Within PBEsol, Ru₂Ga₅Ge (#58) is found to have a K0 of 123 GPa.

Within r2SCAN, the (010) surface plane of BaIrAs₂ (#63) is found to have an E_vac − EF of 4.21 eV.

Within r2SCAN, ZnGaAlO4 (Imma) is found to have a K0 of 204 GPa.

Sr₈MgFe₄WO₂₀ (#85) was studied in r²SCAN+U, where its average volume per atom equals 12.4 Å³/atom.